First-principles data

LaFeS₃ (Pm3̄m, #221) by GGA-PBE → formation energy per atom -1.08 eV atom⁻¹
Sc3In3AlN7 (Cm) by GGA-PBEsol → formation energy per atom -0.95 eV atom⁻¹
SnSi₅ (P3m1, #156) by r²SCAN → formation energy per atom 0.11 eV atom⁻¹
AuAlSTe (R3m, #160) by DFT-LDA → formation energy per atom -0.35 eV atom⁻¹
BaSr2Sn3O9 (P4/mmm) by GGA-PBEsol → formation energy per atom -2.32 eV atom⁻¹
K₅LiSe₃ (P6̄2m, #189) by DFT-LDA (remark: doubtful: it includes the strain energy of another functional's geometry) → formation energy per atom -1.01 eV atom⁻¹
LaLuTa₂O₈ (C2, #5) by r²SCAN (remark: doubtful: it includes the strain energy of another functional's geometry) → formation energy per atom -3.56 eV atom⁻¹
Mg₂GeTiO₆ (Cc, #9) by r²SCAN → formation energy per atom -2.76 eV atom⁻¹
NbWS₂Se₂ (P3m1, #156) by MS2 (remark: doubtful: it includes the strain energy of another functional's geometry) → formation energy per atom -0.83 eV atom⁻¹
ErNiGe (Pnma, #62) by GGA-PBE → formation energy per atom -0.81 eV atom⁻¹
Bi2MnFeO6 (R3) by SCAN (remark: doubtful: it includes the strain energy of another functional's geometry) → formation energy per atom -1.53 eV atom⁻¹
MoReSe₄ (P6̄m2, #187) by PET-OMat-S (machine-learned potential) (remark: doubtful: it includes the strain energy of another functional's geometry) → formation energy per atom -0.39 eV atom⁻¹
ordered NiS₀.₅Se₀.₅ (R3̄m, #166) by revPBE (remark: doubtful: it includes the strain energy of another functional's geometry) → formation energy per atom -0.10 eV atom⁻¹
MgTiTa₂O₈ (P2, #3) by GGA-PBE (remark: doubtful: it includes the strain energy of another functional's geometry) → formation energy per atom -2.91 eV atom⁻¹
LaYAl₂O₆ (P4/mmm, #123) by GGA-PBE → formation energy per atom -3.20 eV atom⁻¹
InAgTi₂O₆ (I4̄2m, #121) by MS2 (remark: doubtful: it includes the strain energy of another functional's geometry) → formation energy per atom -2.24 eV atom⁻¹